At the r2SCAN+U level, SrAgNiF6 (space group P21/c) shows a phonon free energy at 50 K of 43 meV per atom, a phonon free energy at 100 K of 40 meV per atom, a phonon free energy at 200 K of 25 meV per atom, a phonon free energy at 298 K of 1 meV per atom, a phonon free energy at 600 K of -115 meV per atom and a phonon free energy at 1000 K of -326 meV per atom.
At the r²SCAN level, CuIn2S4 (space group I-4) shows a phonon free energy at 50 K of 34 meV per atom, a phonon free energy at 100 K of 29 meV per atom, a phonon free energy at 200 K of 9 meV per atom, a phonon free energy at 298 K of -22 meV per atom, a phonon free energy at 600 K of -157 meV per atom and a phonon free energy at 1000 K of -395 meV per atom.
According to r²SCAN, SrGaAsO (space group P63mc) has a phonon free energy at 50 K of 40 meV per atom, a phonon free energy at 100 K of 37 meV per atom, a phonon free energy at 200 K of 20 meV per atom, a phonon free energy at 298 K of -6 meV per atom, a phonon free energy at 600 K of -129 meV per atom and a phonon free energy at 1000 K of -349 meV per atom.
At the r2SCAN+rVV10 level, Al3AsTe3 (space group Cm) shows a phonon free energy at 50 K of 34 meV per atom, a phonon free energy at 100 K of 29 meV per atom, a phonon free energy at 200 K of 9 meV per atom, a phonon free energy at 298 K of -22 meV per atom, a phonon free energy at 600 K of -158 meV per atom and a phonon free energy at 1000 K of -397 meV per atom.
At the r2SCAN+U level, Mn2CrTaO6 (space group R3) shows a phonon free energy at 50 K of 65 meV per atom, a phonon free energy at 100 K of 63 meV per atom, a phonon free energy at 200 K of 54 meV per atom, a phonon free energy at 298 K of 38 meV per atom, a phonon free energy at 600 K of -48 meV per atom and a phonon free energy at 1000 K of -219 meV per atom.
At the r2SCAN+rVV10 level, IrSbS4 (space group C2/m) shows a phonon free energy at 50 K of 45 meV per atom, a phonon free energy at 100 K of 42 meV per atom, a phonon free energy at 200 K of 30 meV per atom, a phonon free energy at 298 K of 8 meV per atom, a phonon free energy at 600 K of -100 meV per atom and a phonon free energy at 1000 K of -302 meV per atom.
At the r²SCAN level, Rb2CeO3 (space group C2/m) shows a phonon free energy at 50 K of 38 meV per atom, a phonon free energy at 100 K of 34 meV per atom, a phonon free energy at 200 K of 15 meV per atom, a phonon free energy at 298 K of -13 meV per atom, a phonon free energy at 600 K of -142 meV per atom and a phonon free energy at 1000 K of -371 meV per atom.
According to r2SCAN+U, FeGaTeO6 (space group P-31c) has a phonon free energy at 50 K of 74 meV per atom, a phonon free energy at 100 K of 73 meV per atom, a phonon free energy at 200 K of 67 meV per atom, a phonon free energy at 298 K of 54 meV per atom, a phonon free energy at 600 K of -21 meV per atom and a phonon free energy at 1000 K of -175 meV per atom.
According to r2SCAN+rVV10, BaSiS3 (space group C2/c) has a phonon free energy at 50 K of 42 meV per atom, a phonon free energy at 100 K of 38 meV per atom, a phonon free energy at 200 K of 20 meV per atom, a phonon free energy at 298 K of -8 meV per atom, a phonon free energy at 600 K of -133 meV per atom and a phonon free energy at 1000 K of -357 meV per atom.
According to r2SCAN+rVV10, rock-salt MnTe has a phonon free energy at 50 K of 18 meV per atom, a phonon free energy at 100 K of 12 meV per atom, a phonon free energy at 200 K of -17 meV per atom, a phonon free energy at 298 K of -57 meV per atom, a phonon free energy at 600 K of -224 meV per atom and a phonon free energy at 1000 K of -507 meV per atom.
At the r2SCAN+rVV10 level, Ca3PI3 (space group I4132) shows a phonon free energy at 50 K of 24 meV per atom, a phonon free energy at 100 K of 18 meV per atom, a phonon free energy at 200 K of -6 meV per atom, a phonon free energy at 298 K of -42 meV per atom, a phonon free energy at 600 K of -196 meV per atom and a phonon free energy at 1000 K of -460 meV per atom.
According to r2SCAN+U+rVV10, K2Mn3Cl8 (space group C2/m) has a phonon free energy at 50 K of 27 meV per atom, a phonon free energy at 100 K of 22 meV per atom, a phonon free energy at 200 K of 1 meV per atom, a phonon free energy at 298 K of -32 meV per atom, a phonon free energy at 600 K of -176 meV per atom and a phonon free energy at 1000 K of -427 meV per atom.